Computed values

With r²SCAN, we obtain for Pd5AgAu6 in Cmmm a reflectivity (450 nm) of 51 %, a reflectivity (550 nm) of 56 %, a reflectivity (633 nm) of 60 % and a reflectivity (650 nm) of 60 %.
With r²SCAN, we obtain for Sc₃Au₄Ge₂Si₂ in Immm, orthorhombic a reflectivity (450 nm) of 51 %, a reflectivity (550 nm) of 53 %, a reflectivity (633 nm) of 51 % and a reflectivity (650 nm) of 51 %.
With r²SCAN, we obtain for SrCaCuGe₃ in Fmmm, orthorhombic a reflectivity (450 nm) of 47 %, a reflectivity (550 nm) of 45 %, a reflectivity (633 nm) of 43 % and a reflectivity (650 nm) of 42 %.
Calculations on CaNi₂H₆ in P6/mmm, hexagonal with r²SCAN yield a reflectivity (450 nm) of 13 %, a reflectivity (550 nm) of 22 %, a reflectivity (633 nm) of 30 % and a reflectivity (650 nm) of 30 %.
With r²SCAN, we obtain for MgAuZn₄ in Cmcm, orthorhombic a reflectivity (450 nm) of 80 %, a reflectivity (550 nm) of 77 %, a reflectivity (633 nm) of 79 % and a reflectivity (650 nm) of 79 %.
Calculations on MgCuGe in P4/nmm, tetragonal with r²SCAN yield a reflectivity (450 nm) of 39 %, a reflectivity (550 nm) of 24 %, a reflectivity (633 nm) of 56 % and a reflectivity (650 nm) of 59 %.
Calculations on Sr2PdZn3Ga4 in P-4m2 with r²SCAN yield a reflectivity (450 nm) of 50 %, a reflectivity (550 nm) of 63 %, a reflectivity (633 nm) of 70 % and a reflectivity (650 nm) of 71 %.
Calculations on hexagonal BaZrSe₃ in P6₃/mmc, hexagonal with r2SCAN+rVV10 yield a reflectivity (450 nm) of 30 %, a reflectivity (550 nm) of 32 %, a reflectivity (633 nm) of 28 % and a reflectivity (650 nm) of 28 %.
With r²SCAN, we obtain for Ti6TaAl5 in Cmmm a reflectivity (450 nm) of 53 %, a reflectivity (550 nm) of 58 %, a reflectivity (633 nm) of 60 % and a reflectivity (650 nm) of 59 %.
Calculations on HfSi₂ in Fddd, orthorhombic with r²SCAN yield a reflectivity (450 nm) of 51 %, a reflectivity (550 nm) of 53 %, a reflectivity (633 nm) of 51 % and a reflectivity (650 nm) of 51 %.
Calculations on Ba₂Mg₄AgGe₃ in P4̄m2, tetragonal with r²SCAN yield a reflectivity (450 nm) of 49 %, a reflectivity (550 nm) of 40 %, a reflectivity (633 nm) of 43 % and a reflectivity (650 nm) of 43 %.
Calculations on La₅Ni₂Au₅ in C2/m, monoclinic with r²SCAN yield a reflectivity (450 nm) of 54 %, a reflectivity (550 nm) of 56 %, a reflectivity (633 nm) of 58 % and a reflectivity (650 nm) of 59 %.
Calculations on Co₃Ga₂Ge in Cmmm, orthorhombic with r²SCAN yield a reflectivity (450 nm) of 47 %, a reflectivity (550 nm) of 45 %, a reflectivity (633 nm) of 44 % and a reflectivity (650 nm) of 44 %.
With r²SCAN, we obtain for CrNiRuAl in F-43m a reflectivity (450 nm) of 55 %, a reflectivity (550 nm) of 51 %, a reflectivity (633 nm) of 53 % and a reflectivity (650 nm) of 54 %.
Calculations on V₁₂RhSi₃ in Pmmm, orthorhombic with r²SCAN yield a reflectivity (450 nm) of 59 %, a reflectivity (550 nm) of 63 %, a reflectivity (633 nm) of 64 % and a reflectivity (650 nm) of 65 %.
Calculations on SrMgIrO6 in P312 with r²SCAN yield a reflectivity (450 nm) of 48 %, a reflectivity (550 nm) of 47 %, a reflectivity (633 nm) of 40 % and a reflectivity (650 nm) of 38 %.
Calculations on ScCu8Zn4 in I4/mmm with r²SCAN yield a reflectivity (450 nm) of 60 %, a reflectivity (550 nm) of 61 %, a reflectivity (633 nm) of 75 % and a reflectivity (650 nm) of 76 %.
Calculations on Ca3Ge2N2 in P21/m with r²SCAN yield a reflectivity (450 nm) of 31 %, a reflectivity (550 nm) of 31 %, a reflectivity (633 nm) of 25 % and a reflectivity (650 nm) of 24 %.
Calculations on BaScMg₂ in P4/mmm, tetragonal with r²SCAN yield a reflectivity (450 nm) of 50 %, a reflectivity (550 nm) of 54 %, a reflectivity (633 nm) of 56 % and a reflectivity (650 nm) of 57 %.
Calculations on Ru₃Ir₅ in Cmmm, orthorhombic with r²SCAN yield a reflectivity (450 nm) of 75 %, a reflectivity (550 nm) of 74 %, a reflectivity (633 nm) of 75 % and a reflectivity (650 nm) of 75 %.
Calculations on TaNiB in Pnma, orthorhombic with r²SCAN yield a reflectivity (450 nm) of 47 %, a reflectivity (550 nm) of 54 %, a reflectivity (633 nm) of 56 % and a reflectivity (650 nm) of 57 %.
Calculations on NbFeIrPt in I4̄m2, tetragonal with r²SCAN yield a reflectivity (450 nm) of 55 %, a reflectivity (550 nm) of 57 %, a reflectivity (633 nm) of 56 % and a reflectivity (650 nm) of 56 %.
With r²SCAN, we obtain for AgAl₃ in P2/c, monoclinic a reflectivity (450 nm) of 77 %, a reflectivity (550 nm) of 79 %, a reflectivity (633 nm) of 79 % and a reflectivity (650 nm) of 79 %.
Calculations on SrMnAsO₆ in P312, trigonal with r2SCAN+U yield a reflectivity (450 nm) of 13 %, a reflectivity (550 nm) of 11 %, a reflectivity (633 nm) of 7 % and a reflectivity (650 nm) of 7 %.
Calculations on LaHfPd₂ in P4/mmm, tetragonal with r²SCAN yield a reflectivity (450 nm) of 42 %, a reflectivity (550 nm) of 46 %, a reflectivity (633 nm) of 52 % and a reflectivity (650 nm) of 54 %.
With r²SCAN, we obtain for Na₂PdPtIn₄ in Amm2, orthorhombic a reflectivity (450 nm) of 56 %, a reflectivity (550 nm) of 63 %, a reflectivity (633 nm) of 68 % and a reflectivity (650 nm) of 68 %.
Calculations on Ba₂IrPtSn₄ in Amm2, orthorhombic with r²SCAN yield a reflectivity (450 nm) of 40 %, a reflectivity (550 nm) of 40 %, a reflectivity (633 nm) of 43 % and a reflectivity (650 nm) of 43 %.
With r²SCAN, we obtain for Ti6Pb2O in P-3m1 a reflectivity (450 nm) of 47 %, a reflectivity (550 nm) of 47 %, a reflectivity (633 nm) of 51 % and a reflectivity (650 nm) of 51 %.
With r²SCAN, we obtain for YNiIn₂ in Cmcm, orthorhombic a reflectivity (450 nm) of 45 %, a reflectivity (550 nm) of 51 %, a reflectivity (633 nm) of 53 % and a reflectivity (650 nm) of 53 %.
With r²SCAN, we obtain for LaScSn₆ in P4/mmm, tetragonal a reflectivity (450 nm) of 68 %, a reflectivity (550 nm) of 72 %, a reflectivity (633 nm) of 73 % and a reflectivity (650 nm) of 73 %.
Calculations on CaAg₃Rh₄O₁₂ in Im3̄, cubic with r²SCAN yield a reflectivity (450 nm) of 35 %, a reflectivity (550 nm) of 32 %, a reflectivity (633 nm) of 39 % and a reflectivity (650 nm) of 40 %.
With r²SCAN, we obtain for Ca2Pt3As in R-3m a reflectivity (450 nm) of 59 %, a reflectivity (550 nm) of 63 %, a reflectivity (633 nm) of 64 % and a reflectivity (650 nm) of 64 %.